Pt4SSe2Te5 (space group #156); mBEEF; N(E) within ~0.4 eV of E_F 0.337 states/eV per atom
La2IrPd (space group #225), (110) surface, thickness t = 5.0 Å; r2SCAN+SOC; workfunction 2.63 eV